Calculated properties

Cu2MgPtO4 (copper magnesium platinum oxide) (#65) by r²SCAN+U => V/N 11.5 Å³ per atom